Simulation summary

Compound & Case & Method & Remark & Result \\
\hline
N_O-H complex near the a-HfO$_{2}$/a-InGaZn$_{4}$O$_{7}$ interface & depth in a-InGaZn$_{4}$O$_{7}$ = 6.7 Å, relative to interface 1 & r²SCAN & one site in one model; includes a wider rearrangement of the stack; an unsure charge correction; its depth differs with its charge; the passivant doesn't stay bonded at the defect; not checked against measurements & binding energy of H relative to a free H atom (positive if bound), charge state +5 before and after binding 3.53 eV; binding energy of H relative to a free H atom (positive if bound), charge state +4 before and after binding 2.45 eV; energy gain on capture of a free H atom (positive if bound), Fermi level at the a-InGaZn$_{4}$O$_{7}$ valence band maximum 4.77 eV \\
O on C's site with added H near the interface of nitrided SiO2 on the polar faces of 4H-SiC & d = 3.3 Å into 4H-SiC, interface 1, 4H-SiC (0001) (Si face)/nitrided SiO$_{2}$ & r²SCAN & one site in one model; not checked against measurements & binding energy of H relative to a free H atom (positive if bound), charge state +2 before and after binding -0.55 eV; binding energy of H relative to a free H atom (positive if bound), charge state +1 before and after binding 2.37 eV; binding energy of H relative to a free H atom (positive if bound), charge state 0 before and after binding 1.97 eV; energy required to remove the bound H as a free atom when the Fermi level lies at the 4H-SiC valence band maximum (VBM) 0.89 eV; hydrogen binding energy referenced to the isolated atom (Fermi energy at the center of the 4H-SiC bandgap, positive if favorable) 2.19 eV; hydrogen binding energy referenced to the isolated atom in the n-type limit (Fermi energy at the CBM of 4H-SiC, positive if favorable) 1.97 eV \\
an N vacancy with added H near the interface of Al2O3 on GaN(0001) & 0.9 Å into the GaN from interface 2, the N face, (000-1), of GaN against Al2O3 & r²SCAN & one site in one model; not checked against measurements & binding energy of H relative to a free H atom (positive if bound), charge state 0 before and after binding 2.42 eV \\
H-decorated O vacancy near the interface of amorphous HfO$_{2}$ on amorphous Al$_{2}$O$_{3}$ & depth in a-Al$_{2}$O$_{3}$ = 0.9 Å, relative to interface 1 & r²SCAN & one site in one model; a lower structure may be missing; not checked against measurements & binding energy of H relative to a free H atom (positive if bound), Fermi level at midgap of amorphous HfO$_{2}$ 3.10 eV \\
nitrogen dangling bond with two Si neighbours and one Ga neighbour plus an added H atom, near the interface of Si$_{3}$N$_{4}$ grown on the polar faces of GaN & interface 1, GaN (0001) (Ga face)/amorphous Si$_{3}$N$_{4}$, d = 1.3 Å into the Si$_{3}$N$_{4}$ & r²SCAN & one site in one model; a lower structure may be missing; a form with H as a separate proton is probably lower; not checked against measurements & binding energy (BE) relative to gas-phase atomic H (E$_{F}$ − E$_{VBM}$ = 0 in GaN, positive means bound) 4.09 eV \\
O vacancy with added H near the interface of HfO$_{2}$/SiO$_{2}$ on Si(001) (model 2) & interface 1 (upper Si(001) against SiO$_{2}$) + 1.0 Å into a-SiO$_{2}$ & HSE & one site in one model; not checked against measurements & binding energy of H relative to a free H atom (positive if bound), charge state +1 before and after binding 4.45 eV; binding energy of H relative to a free H atom (positive if bound), charge state 0 before and after binding 2.15 eV; H detachment energy to a free atom (electron chemical potential at the Si valence band top, positive if bound) 2.59 eV; binding energy referenced to a single H atom in vacuum (Fermi level midway between the Si VBM and CBM, positive for exothermic binding) 2.15 eV; H binding energy with respect to the isolated atom, Fermi energy at the conduction-band edge of Si (positive if binding is favourable) 2.15 eV \\